Task: estimate the DFT (PBEsol) result for a neutral C interstitial in TaNb2SiC4 (P3m1) (32-atom cell).
Answer: density of states within about 0.4 eV of the Fermi level 0.351 states/eV per atom

Q: What does TM give for Zn_Al (9-fold site) in LaIrAl6 (P4/mmm, #123) (1 out of 24)?
A: The density of states within about 0.4 eV of the Fermi level is 0.337 states/eV per atom.

Task: estimate the PET-OMat-S (machine-learned potential) result for Xe_i⁰ in WMo3Se6Te2 (P-6m2, #187) (36 atoms per supercell, pure elements as reference) (remark: doubtful: it includes the strain energy of another functional's geometry).
Answer: defect formation energy 3.44 eV

Q: What does DFT (PBEsol) give for the (101) CoPd2Al3 surface (P4/mmm, #123) (11.1 Å thick film)?
A: The theoretical band gap is 0.00 eV.

Q: What does DFT (PBEsol) give for V_O⁰ (site 1 of 2) in PtNi2Ag3O6 (C2/m, #12) (supercell size: 36 atoms)?
A: The density of states within about 0.4 eV of the Fermi level is 0.361 states/eV per atom, the spin polarisation near the Fermi level is 47.23 %, the net spin moment of the cell is 8.783 μB and the largest spin moment on one atom is 1.238 μB.

Task: estimate the hybrid DFT (HSE06) result for Al_Mg in Ca2MgCu2 (P-3m1, #164) (1 out of 6).
Answer: density of states within about 0.4 eV of the Fermi level 0.564 states/eV per atom

Task: estimate the DFT (r2SCAN) result for the (10-11) Nb3W2Mo2 surface (R-3m, #166) (11.5 Å thick film).
Answer: surface energy 3.40 J/m2

Q: What does DFT (r2SCAN) give for YZr3Al8 (P3m1, #156)?
A: The density of states within about 0.4 eV of the Fermi level is 0.386 states/eV per atom.

Q: What does r²SCAN+rVV10 give for Mg2Cr2O7 (C2/m, #12)?
A: The net moment is 0.18 μB/atom.

Q: What does DFT (LDA) give for a (100) film of TaSiP (about 8 Å thick (on the ordered crystal's own axes), with V for the outermost Ta)?
A: The density of states within about 0.2 eV of the Fermi level is 0.577 states/eV per atom and the largest spin moment on one atom is 0.000 μB.

Task: estimate the hybrid DFT (HSE06) result for Sn_In (site 3 of 5) in In5GaP2Sb4 (P1, #1) (1 out of 10).
Answer: density of states within about 0.4 eV of the Fermi level 0.147 states/eV per atom

Q: What does PBEsol+DMFT give for NbMnRuIr (F-43m, #216)?
A: The largest lasting moment of a d shell in the paramagnet is 3.848 μB and the largest instantaneous moment of a d shell is 3.963 μB.

Q: What does DFT (r2SCAN) give for the (100) Ba3IrO7 surface (P4/mbm, #127) (7.8 Å thick film)?
A: The work function is 4.77 eV.

Task: estimate the hybrid DFT (HSE06) result for a neutral Hg-on-Sr antisite in SrHgO2 (R-3m) (28-atom cell).
Answer: theoretical widest gap near the Fermi level 3.114 eV and theoretical gap between filled and empty levels 3.114 eV

Q: What does r²SCAN+SOC give for the (11-20) MgHf2C surface (R-3m, #166) (4.9 Å thick film)?
A: The work function is 3.39 eV.

Task: estimate the hybrid DFT (HSE06) result for a (001)-oriented slab of Ta4Mo (thickness ≈ 8 Å, indexed as {100} in the underlying cubic cell, Zr substituted for the outermost Ta).
Answer: theoretical band gap 0.00 eV